First-principles data

formula & symmetry & system & theory & calculated bandgap energy [eV] & expt. \\
\hline
CrN & P-6m2, hexagonal & - & AM05 & 0.00 & - \\
theta-Al$_2$O$_3$ & - & - & HSE06 & 6.48 & band gap = 7.4 eV (θ) \\
Ti2SiGe & Pmma & +2% biaxial strain in the (010) plane & SCAN & 0.00 & - \\
ordered Ge$_{0.125}$Si$_{0.875}$ & Pm, monoclinic & - & HSE06 & 0.89 & - \\